Simulation summary

* the gas-phase dissociative ionization e⁻ + ZrCl2(NMe2)2 → ZrCl(NMe2)2 + Cl⁺ + 2 e⁻: B2GP-PLYP-D3(BJ)//ωB97X-D3(BJ) (remark: not checked against measurements) thermochemical threshold energy at 0 K 18.16 eV
* amorphous HfO2 with 6.7 OH per nm², reaction O-[C3H9Si]* + MoCl5 → O-MoCl4* + [C3H9Si]Cl at a full inhibitor layer of (dimethylamino)trimethylsilane (bound by SiMe3(NMe2) + H* → SiC3H9* + C2H7N; 2.5 per nm²), less one molecule per cell,, 1.19 nm² cell: r²SCAN+rVV10 (remark: not checked against measurements; one patch of a glass that a learned potential made; other bonds change too) transition-state energy (relative to the separated reactants) 0.18 eV, activation barrier (from the adsorbed state) 2.42 eV, reaction energy (from the separated reactants to the adsorbed products) -2.04 eV, reaction energy (from the separated reactants to the separated products) -1.38 eV
* (213̄3) twin interface in hcp Ti: LDA + Landauer transport (remark: the same calculation in r2SCAN missed its lab check; a lower structure may exist; may depend on the cell's size; its magnetic state is unsure) specific resistance of one spin channel alone (spin up) 4.41 fΩ m², specific resistance of one spin channel alone (spin down) 4.41 fΩ m²
* gaseous Ta(CF3)F4⁺, doublet, cation of: tetrafluoro(trifluoromethyl)tantalum: ωB97X-D3(BJ) Ta-C distance 3.426 Å, shortest Ta-F distance (center to ligand) 1.805 Å, longest Ta-F distance (center to ligand) 1.818 Å, smallest C-Ta-F angle 68 degrees, largest C-Ta-F angle 163 degrees, smallest F-Ta-F angle 101 degrees
* reaction MoCl₄Br(g) + e⁻ → MoCl₄(g) + Br⁻(g): r²SCAN-D4//ωB97X-D3(BJ) (remark: not checked against measurements) thermochemical threshold energy at 0 K -1.82 eV
* 4H-SiC, interstitial tungsten, total magnetic moment 0 μB for q = +4 and 1 μB for q = +3: r2SCAN meta-GGA (remark: an unsure charge correction; one charge would lose its carrier to a band) mass-weighted displacement ΔQ between the charge states (+4/+3) 2.33 amu^½ Å, largest displacement of an atom between the charge states (+4/+3) 0.15 Å
* an isolated pair of neutral Br and Ta atoms, lowest electronic state found, relative to the separate atoms: scalar-relativistic r²SCAN (remark: not checked against measurements; lacks spin-orbit coupling, which matters here) interaction energy (1.1 Å apart) 131.0 eV, interaction energy (1.2 Å apart) 85.40 eV, interaction energy (1.3 Å apart) 54.77 eV, interaction energy (1.4 Å apart) 34.52 eV, interaction energy (1.5 Å apart) 21.10 eV, interaction energy (1.6 Å apart) 12.14 eV
* HfO₂ on SiO₂ (both amorphous), O atom (bonded to 3 Hf at 2.03 to 2.11 Å; 5.2 Å into the amorphous HfO2 from the interface) in a stack: r²SCAN ΔSCF on HSE06 geometries (remark: atoms' shifts narrowly missed their lab check; one small model of the interface) core-level O 1s binding-energy shift (relative to the mean line inside the amorphous HfO2) 0.34 eV
* gas-phase reaction InH2(NEt2) → InH2(NHEt) + C2H4: transition-state theory on PBE0-D3(BJ) (remark: not checked against measurements) log10 of the high-pressure rate constant in s⁻¹ (200 °C) -15.5, log10 of the high-pressure rate constant in s⁻¹ (300 °C) -10.4, log10 of the high-pressure rate constant in s⁻¹ (400 °C) -6.9
* Al₂O₃/Ge(001) stack, O atom (bonded to 3 Al at 1.75 to 2.17 Å; 5.4 Å into the amorphous Al2O3 from the interface) in a stack: PBEsol ΔSCF on HSE06 geometries (remark: atoms' shifts narrowly missed their lab check; one small model of the interface) core-level O 1s binding-energy shift (relative to the mean line inside the amorphous Al2O3) -0.51 eV, initial-state part of the O 1s shift (relative to the mean line inside the amorphous Al2O3) -0.41 eV, final-state (screening) part of the O 1s shift (relative to the mean line inside the amorphous Al2O3) -0.10 eV
* CH₃(ads) on NiAl(110), mixed Al–Ni termination, supercell area of 0.94 nm²: rev-vdW-DF2 (remark: not checked against measurements; lies above a mixture of thinner and denser layers in rev-vdW-DF2) mean adsorption energy per adsorbate (negative if bound) (3.2 per nm²) -1.71 eV, mean adsorption energy per adsorbate (negative if bound) (5.3 per nm²) -1.72 eV, mean adsorption energy per adsorbate (negative if bound) (6.4 per nm²) -1.73 eV
* amorphous indium gallium zinc oxide with an atomic ratio of In:Ga:Zn = 2:1:1, O atom (bonded to 1 In, 2 Ga and 1 Zn; 3.55 Å from the defect) at interstitial H (charge -1; as a hydroxyl; nearest metals In at 2.5 Å, Zn at 2.6 Å, Ga at 2.6 Å, In at 2.6 Å and In at 3.0 Å): r2SCAN meta-GGA (remark: not checked against measurements; a learned potential made the glass; it may ionize in a larger cell; metals trap two of the electrons, and in HSE06 such forms are almost never as stable as charge +1; includes a lasting rearrangement of the glass; without the cell's charged background, about 0.2 eV higher per unit of positive charge; with the core hole its sign may differ) initial-state O 1s binding-energy shift (relative to its element's mean in the defect-free film) 0.28 eV, initial-state O 1s binding-energy shift (relative to the same atom without the defect) -0.41 eV
* decomposition of the OH adsorbate to H and O adatoms on silicon-terminated tetragonal WSi₂(112): optB88-vdW//rev-vdW-DF2 (remark: the same calculation in rev-vdW-DF2 missed its lab check; the surface itself rearranges) activation barrier from the adsorbed reactant 1.44 eV
* SiH₃CH₃* → CH₃* + SiH₃* on Si-terminated CoSi₂(111): RPBE//rev-vdW-DF2 (remark: not checked against measurements) reaction energy (each species adsorbed separately) -0.44 eV
* amorphous ZrO₂ network, one Ar atom, lowest-energy site in one cell, centered 2.24 Å from the nearest atom of the pristine glass, shortest contact Ar–O 2.59 Å: PBE0-D3(BJ) on r²SCAN+rVV10 geometries (remark: not checked against measurements; a learned potential made the glass) solution energy (from the free gas, negative if bound) 1.21 eV
* vacuum-separated Hf₀.₅Zr₀.₅O₂ (001) slab containing 4 cation planes and constructed from the non-centrosymmetric orthorhombic structure (space group Pca2_1), 1 × (F⁻ adsorbate on the positive side, substitutional F at an O site on the negative side) per 26 Å² cell, Hf and Zr occupying alternate planes, polar along c: r²SCAN+rVV10 (remark: not checked against measurements) polar displacement in the film's middle as a share of the bulk's (along the bulk's direction) 112 %, polar displacement of the cations relative to the anions in the film's middle (in-plane magnitude) 0.032 Å, polar displacement of the cations relative to the anions in the film's middle (toward the positive face) 0.325 Å